Calculated properties

compound & symmetry & method & result \\
\hline
K$_2$VBr$_5$ & C2 & r²SCAN+U+rVV10 & quadrupole coupling size (V) 12.0 MHz; highest NQR line (V) 2.58 MHz \\
CrBr3 & R-3 & r²SCAN+U+rVV10 & quadrupole coupling size (Br) 212 MHz; highest NQR line (Br) 107 MHz \\
alpha-NaFeO2-type SrHfN$_2$ & R-3m & r²SCAN & quadrupole coupling size (Hf) 791 MHz; highest NQR line (Hf) 170 MHz; field gradient Vzz (N) 0.028 ×10²¹ V/m²; field gradient's asymmetry (N) 0.00; quadrupole coupling size (N) 0.014 MHz; highest NQR line (N) 0.010 MHz \\
Rb2ZrSi3O9 & P63/m & r²SCAN & quadrupole coupling size (Zr) 8.63 MHz; highest NQR line (Zr) 2.59 MHz; field gradient Vzz (Si) 3.32 ×10²¹ V/m²; field gradient's asymmetry (Si) 0.93 \\
Fr$_2$SnBi$_2$ & Ibam & r²SCAN+rVV10 & quadrupole coupling size (Bi) 842 MHz; highest NQR line (Bi) 138 MHz \\
NiZr2N2 & I4/mmm & r²SCAN & quadrupole coupling size (Zr) 15.8 MHz; highest NQR line (Zr) 4.74 MHz; field gradient Vzz (N) 2.39 ×10²¹ V/m²; field gradient's asymmetry (N) 0.00; quadrupole coupling size (N) 1.18 MHz; highest NQR line (N) 0.886 MHz \\
NaCoPaO$_4$ & Imma & r²SCAN+U & quadrupole coupling size (Co) 79.1 MHz; highest NQR line (Co) 15.3 MHz \\
ScNiSn & Pnma & r²SCAN & quadrupole coupling size (Ni) 6.42 MHz; highest NQR line (Ni) 3.54 MHz; field gradient Vzz (Sn) 11.8 ×10²¹ V/m²; field gradient's asymmetry (Sn) 0.15 \\
Ca$_8$PdCu$_2$ & Cm & r²SCAN & quadrupole coupling size (Cu) 17.9 MHz; highest NQR line (Cu) 9.48 MHz \\
InSn$_3$Bi & Pnma & r²SCAN+rVV10 & quadrupole coupling size (Bi) 273 MHz; highest NQR line (Bi) 44.8 MHz \\
K$_5$NaO$_2$Se & P4/mmm & r²SCAN+rVV10 & quadrupole coupling size (O) 0.966 MHz; highest NQR line (O) 0.290 MHz; field gradient Vzz (Se) 0.23 ×10²¹ V/m²; field gradient's asymmetry (Se) 0.00 \\
NaAlTe$_2$ & I4/mcm & r²SCAN+rVV10 & quadrupole coupling size (Al) 1.47 MHz; highest NQR line (Al) 0.442 MHz; field gradient Vzz (Te) -23.4 ×10²¹ V/m²; field gradient's asymmetry (Te) 0.61 \\